DFT results

1. Ru (10-11) GB + 2 C (interstitial, sites 1 and 3): PET-MAD (a learned potential, grain ang: 16, relaxed ang: 11) GB segregation energy E_seg per defect -0.24 eV, interfacial energy of the grain boundary -0.18 J/m^2, excess volume ΔV/A 1.01 Å
2. a-Ti0.33Si0.67/Si interface model 4 with B_Si in plane 3 (site 4, 4 Si in the first shell): r2SCAN volume increase due to the dopant -9.07 Å3, residual energy (dopant removed) 0.0023 eV, absolute residual volume change after dopant removal 0.22 Å3